First-principles data

With HISS, we obtain for the vacancy-Si pair (v(O)–Si(Hf)) in monoclinic HfO2 (P21/c) (on the O site with 3 Hf neighbours at a mean 2.08 Å, net spin 0 μB at charge -2 and 1 μB at charge -3, in a metastable form at charge -3) (remark: a lower electronic state was found; it has rearranged away from the named sites; one charge is never the lowest (negative U); the host also self-traps holes; such values missed their lab check) a vertical emission energy for recombination of a valence band hole with the defect in charge state -3 of 5.00 eV. Calculations on the vacancy-vacancy pair (v(O)–v(In)) in bixbyite In2O3 (Ia-3) (on the In site with 6 O neighbours at a mean 2.19 Å, net spin 1 μB at charge +2 and 0 μB at charge +1) with HISS (remark: one charge is never the lowest (negative U); the host also self-traps holes; such values missed their lab check) yield a vertical emission energy for recombination of a valence band hole with the defect in charge state +1 of 0.50 eV. With r²SCAN, we obtain for the F-Si pair (F(i)–Si(C)) in 4H-SiC (on the quasi-cubic site of C, net spin 1 μB at charge +2 and 0 μB at charge +1, in a metastable form at charge +2) (remark: one charge is never the lowest (negative U); one charge would lose its carrier to a band; such energies were too low in their lab check) an E_em for electron capture at q = +2 (vertical, if radiative) of 2.40 eV and a vertical excitation energy from the VBM to the defect level, initial charge state +2 of 0.20 eV.